Calculated properties

Within one-shot HSE06 on r²SCAN+rVV10 orbitals and geometries, a free-standing (100) film of 6 cation layers cut from polar orthorhombic (Pca21) HfO2 (polar axis c, 1×2 cell, bare, doped with 2 Sm for Hf and 1 O vacancy per 51 Å² cell, dopants in the second cation layer) (remark: not checked against measurements) is found to have a samarium dissolution energy (bixbyite Sm$_{2}$O$_{3}$ in, monoclinic HfO$_{2}$ out) of 0.612 eV per Sm.